Simulation summary

| compound | symmetry | theory | result |
|---|---|---|---|
| Cs2NaYSb2 | No. 72 | r²SCAN+rVV10 | electron effective mass along the c axis 0.63 m₀; electron effective mass along a 1.2 m₀; electron effective mass along b 3.4 m₀ |
| NiSn2F6 | C2/c | r²SCAN+U | electron effective mass along a direction 20° from [001] 1.3 m₀; electron effective mass along b 1.4 m₀; conduction-band effective mass at 3° from [101] 2.9 m₀ |
| Mg2RuO4 | No. 91 | DFT-r2SCAN | electron effective mass along the c axis 12 m₀ |
| Rb4V6O12(TeO6)(TeO3)2 | No. 167 | DFT-r2SCAN | electron effective mass in the ab plane 24 m₀ |